r2SCAN+U gives the (20-1) surface of Au2TiWO6 (C2) (on: cation) (remark: with the H2O split) a H2O adsorption energy at a metal or metalloid cation site of -1.50 eV and an E_ads(H2O) − E_ads(NH3) on a metal or metalloid ion of -0.04 eV.

r2SCAN+U gives a (1 1 0)-oriented Ti2Si2O7 surface (#12) a H2O adsorption energy at a metal or metalloid cation site of -1.06 eV, a NH3 adsorption energy at a metal or metalloid cation site of -1.16 eV and an E_ads(H2O) − E_ads(NH3) on a metal or metalloid ion of 0.10 eV.